DFT results

When orthorhombic As1 Ga1 Sc2 in Cmcm is calculated with r²SCAN, the bare intraband plasma frequency ħω_p is 2.84 eV, the lowest principal unscreened plasma frequency is 1.49 eV, the lowest-energy plasmon is 16.03 eV, the solar-weighted absorptance of an optically thick sample is 54 %, the visible light transmittance of a 10 nm film is 27 % and the energy width ΔE of the hyperbolic window is 0.26 eV.
We ran r²SCAN on Pd4Te in P-421c and found that its bare intraband plasma frequency ħω_p is 2.67 eV, its lowest principal unscreened plasma frequency is 2.38 eV, its plasmonic quality factor −ε1/ε2 at 633 nm is 0.04, its solar-weighted absorptance of an optically thick sample is 43 %, its visible light transmittance of a 10 nm film is 28 % and its energy width ΔE of the hyperbolic window is 0.00 eV.
When cubic Ba1 Mg3 Pt1 in Pm-3m is calculated with r²SCAN, the bare intraband plasma frequency ħω_p is 3.39 eV, the lowest-energy plasmon is 9.60 eV, the solar-weighted absorptance of an optically thick sample is 52 %, the visible light transmittance of a 10 nm film is 28 % and the mean ε2 over 800–2500 nm (interband only, no Drude term) is 10.
When cubic Mg4 Sr1 Y1 in F-43m is calculated with r²SCAN, the bare intraband plasma frequency ħω_p is 3.56 eV, the lowest-energy plasmon is 10.32 eV, the plasmonic quality factor −ε1/ε2 at 633 nm is 1.4, the solar-weighted absorptance of an optically thick sample is 31 %, the visible light transmittance of a 10 nm film is 52 % and the mean ε2 over 800–2500 nm (interband only, no Drude term) is 49.